Within HISS + transition-state theory with a kT/h prefactor, a regular Si-Si bond near the interface of Si4O5N2 on Si(001) (0.1 Å into the amorphous Si4O5N2 from interface 2, total charge 0, reaction: Si-Si + H2 → Si-H + H-Si) (remark: one path at one site in one model; more than one step, with one saddle converged; not checked against measurements) is found to have a base-10 logarithm of the zero-point-corrected forward rate in s⁻¹ at 125 °C of -15.9, a base-10 logarithm of the zero-point-corrected forward rate in s⁻¹ at 400 °C of -3.9, a log10 k<sub>r</sub> (s⁻¹, ZPE-corrected, T = 125 °C) of -0.7 and a log10 k<sub>r</sub> (s⁻¹, ZPE-corrected, T = 400 °C) of 5.1. Within r²SCAN, an O atom (bonded to 3 In; 3.40 Å from the defect) at interstitial H (charge -1; as H on metal; nearest metals In at 1.9 Å, In at 2.0 Å, In at 2.7 Å, In at 2.9 Å and In at 3.4 Å) in amorphous In-Zn oxide (In:Zn = 5:1) (remark: not checked against measurements; a learned potential made the glass; usually not the lowest form at this charge; includes a lasting rearrangement of the glass; without the cell's charged background, about 0.2 eV higher per unit of positive charge; with the core hole its sign may differ) is found to have an initial-state O 1s core-level binding energy shift relative to the O average in the defect-free film of -0.79 eV and an initial-state chemical shift of the O 1s XPS binding energy from the same atom's defect-free value of -0.42 eV. Within LDA, the monoclinic P21/c phase of HfO<sub>2</sub> with 6.25% substitutional Mo on the cation sublattice, compensated by vacancies on 3.12% of the same sublattice (fully relaxed Hf<sub>29</sub>Mo<sub>2</sub>O<sub>64</sub> supercell, one special quasi-random structure) (remark: not checked against measurements) is found to have a direction-averaged optical permittivity of 5.24. gaseous Ta(NH2)4 (name: tetraamidotantalum) was studied in ωB97M-V//ωB97X-D3(BJ) (remark: not checked against measurements), where its vertical ionization energy equals 5.70 eV and its IP_ad equals 5.03 eV. An ordered monolayer of the phosphonic acid C4H11O3P (R-PO(OH)2 → RPO3H* + ½ H2, R = butyl) on Mo(110) (clean surface) (areal density 4.77 nm⁻², 1-molecule supercell) was studied in BEEF-vdW on rev-vdW-DF2 geometries (remark: this kind of calculation missed its lab check; such changes were mostly too negative), where its work function change upon coating equals -2.59 eV. Within CCSD(T)//ωB97X-D3(BJ), the dipolar dissociation (DD) channel e⁻ + BH<sub>2</sub>F → F⁻ + [BH<sub>2</sub>]⁺ + e⁻ (gas phase) (remark: not checked against measurements) is found to have a reaction threshold energy from thermochemistry at 0 K of 12.14 eV. The etch step CCl4(g) → CCl3 (near the surface, with no covalent bond to it) + Cl (on 3 Mo) (CCl4 breaking its C-Cl bond) on monolayer MoS2, with one top S in 16 missing (1.40 nm² surface cell) was studied in transition-state theory on HSE06-D3(BJ)//r²SCAN+rVV10 (remark: not checked against measurements; the path was followed in a higher electronic state), where its log10 of the rate per empty site in s⁻¹ for gas-phase reactant at 1 Torr crossing the barrier at 25 °C equals 2.5, its log10 of the rate per empty site in s⁻¹ for gas-phase reactant at 1 Torr crossing the barrier at 250 °C equals 2.2, its log10 of the rate per empty site in s⁻¹ for gas-phase reactant at 1 Torr crossing the barrier at 600 °C equals 2.2, its log10 of the rate constant (s⁻¹) from the adsorbed state at 25 °C equals 4.3, its log10 of the rate constant (s⁻¹) from the adsorbed state at 250 °C equals 7.7 and its log10 of the rate constant (s⁻¹) from the adsorbed state at 600 °C equals 9.5. the reaction CpH* → (Cp)* + H* on Mo/N-terminated β-Mo2N(001) was studied in r²SCAN+rVV10//rev-vdW-DF2 (remark: not checked against measurements), where its reaction energy with each species adsorbed separately equals 0.18 eV. GeH4 adsorbed on non-crystalline Al<sub>2</sub>O<sub>3</sub> with 7.2 surface OH groups per square nanometer (1.11 nm² supercell) was studied in ωB97M-V//r²SCAN+rVV10 (remark: not checked against measurements; includes a surface proton's move; one patch of a glass that a learned potential made; the slab has a lower form), where its non-dissociative adsorption energy (negative if bound) equals -0.48 eV. the N_O defect in amorphous InGaZnO<sub>4</sub> with a low mass density of 5.24 g cm⁻³ (O site, pre-defect bonds 1.86/1.90 Å to Ga and 2.03/2.27 Å to Zn, E<sub>F</sub> = E<sub>C</sub>, vs. ½N<sub>2</sub> and ½O<sub>2</sub>) was studied in HSE (remark: a learned potential made the glass; not checked against measurements, and a related check on crystals missed; one site in one model; includes a lasting rearrangement of the glass), where its energy required to form the defect in charge state +1 equals 6.21 eV. gaseous La(iPrCp)⁻ (doublet, anion of: (isopropylcyclopentadienyl)lanthanum) was studied in ωB97X-D3(BJ), where its net Hirshfeld charge on the La atom equals -0.47 e, its Hirshfeld charge on the isopropylcyclopentadienyl ligand equals -0.53 e, its net Hirshfeld spin population at the La site equals 0.79 and its Hirshfeld spin population on the isopropylcyclopentadienyl ligand equals 0.21. the first transition state for Ge–Si bond cleavage in Ge(OH)<sub>2</sub>F-SiH<sub>3</sub> (SiGe cluster model) by HF in water (3 further explicit waters, etchant at 1 mol/L, associative path; at this point: Ge-F forms and 2 H transfers) was studied in B3LYP-D4/C-PCM, where its germanium–silicon separation along the bond to the leaving group equals 2.388 Å, its absolute value of the imaginary frequency equals 141 cm-1, its length of the partially formed Ge-F bond equals 2.430 Å and its angle between the forming bond and the leaving-group bond equals 77 degrees. Within rev-vdW-DF2, an adlayer of TaCp on N-terminated ε-TaN(10-11) (surface cell area 1.12 nm²) (remark: not checked against measurements) is found to have a mean formation energy per adsorbate at 0.9 per nm², against Ta(s), CH<sub>4</sub>(g) and H<sub>2</sub>(g) of 3.93 eV, a mean formation energy per adsorbate at 1.8 per nm², against Ta(s), CH<sub>4</sub>(g) and H<sub>2</sub>(g) of 3.91 eV, a mean formation energy per adsorbate at 2.7 per nm², against Ta(s), CH<sub>4</sub>(g) and H<sub>2</sub>(g) of 3.98 eV, a mean formation energy per adsorbate at 3.6 per nm², against Ta(s), CH<sub>4</sub>(g) and H<sub>2</sub>(g) of 4.02 eV and a mean formation energy per adsorbate at 4.5 per nm², against Ta(s), CH<sub>4</sub>(g) and H<sub>2</sub>(g) of 4.63 eV. the aqueous cleavage of the Si-O bond of Si(CH3)2(OH)-OH (a cluster model of a low-k organosilicate) by H3PO4 (3 further explicit waters, etchant at 1 mol/L, direct path with no adduct) was studied in PBE0-D3(BJ)/SMD//B3LYP-D4 (remark: this method missed its lab check; the change with temperature is unreliable), where its log10 k (Eyring, per bond, k in s⁻¹, 80 °C, 1 M etchant) equals -2.1 and its log10 k (Eyring, per bond, k in s⁻¹, 160 °C, 1 M etchant) equals -1.2. an adlayer of hfac on Cu(111) (1.41 nm² cell, hfac: hexafluoroacetylacetonate) was studied in r²SCAN+rVV10//rev-vdW-DF2 (remark: not checked against measurements; a forced packing, past saturation), where its ⟨ΔE<sub>f</sub>⟩ per adsorbate at 4.3 nm⁻² vs. H<sub>2</sub>O(g), CH<sub>4</sub>(g), HF(g), H<sub>2</sub>(g) equals 10.48 eV. the transition state of the gas-phase oxidative addition PtCl2(CO) + SiH2Cl2 → Pt(SiH2Cl)Cl3(CO) (singlet path) was studied in ωB97X-D3(BJ), where its length of the breaking Si–Cl bond equals 2.22 Å, its Mayer bond order of the breaking Si–Cl bond equals 0.82, its r_Pt–Si (forming bond) equals 2.69 Å, its Mayer bond order between the bond-forming Pt and Si atoms equals 0.30, its r_Pt–Cl (forming bond) equals 2.33 Å and its Mayer bond order between the bond-forming Pt and Cl atoms equals 0.47.